{"compound": "tin", "space_group": "Fm-3m", "method": "GFN1-xTB (tight binding)", "energy relative to the diamond structure [meV/atom]": -1228}
{"compound": "4H diamond (C)", "space_group": "P63/mmc", "method": "AIREBO (force field)", "energy relative to the diamond structure [meV/atom]": 77.85}
{"compound": "β-tin silicon", "method": "revPBE", "remark": "doubtful: it includes the strain energy of another functional's geometry", "energy relative to the diamond structure [meV/atom]": 315.1}